Calculated properties

* Ir1 Sr2 [C2/m]: HSE06 ΔE_f -0.1 eV atom⁻¹